According to r2SCAN ΔSCF on r2SCAN+rVV10 geometries, a surface Zn atom (bonded to 3 O, and to O of the adsorbate; 1.6 Å below the adsorbate-free surface's top heavy atom) beside intact adsorbed hexafluoroacetylacetone (enol) on bare a-InGaZnO4 (coverage 0.86 per nm²) (remark: its lab check passed, but had no case like this; one small patch, and a learned potential made the glass; its calibration, in a metal, may not carry over; at best metastable, as a reacted form is lower; a bond of the surface opens) has a Zn 2p3/2 BE (vs. E_vac of the adsorbate-free surface, one-point calibration to experiment) of 1027.30 eV.

According to a collision-limit estimate on r2SCAN-D4//PBE0-D3(BJ), the gas-phase reaction [Ga(NEt2)]2 → 2 Ga(NEt2) (remark: not checked against measurements) has a log10 of the upper limit to the high-pressure-limit rate constant (s⁻¹) at 200 °C of 10.3, a log10 of the upper limit to the high-pressure-limit rate constant (s⁻¹) at 300 °C of 11.8 and a log10 of the upper limit to the high-pressure-limit rate constant (s⁻¹) at 400 °C of 12.9.

According to optB88-vdW//rev-vdW-DF2, the surface reaction SiHCl_ads → SiH_ads + Cl_ads on single-crystal W(110) (remark: the same calculation in rev-vdW-DF2 missed its lab check) has an intrinsic activation energy of the surface step, from the adsorbed reactant of 0.45 eV.

According to r2SCAN+rVV10, the etch reaction LaF3(s) + 2 iPrOH(g) → LaF(OiPr)2(g) + 2 HF(g) of bulk LaF3 (space group P-3c1) has an overall ΔE per removed atom of 5.85 eV.